With LDA, we obtain for tetragonal FeCo₇ [P4/mmm, #123] a density of states within about 0.4 eV of the Fermi level of 1.402 states/eV per atom, a spin polarisation near the Fermi level of -21.06 % and a largest spin moment on one atom of 2.191 μB.